Compound	Symmetry	Functional	Theoretical energy band gap [eV]
Ca2AuAl7	P4mm, #99	HSE06	0.00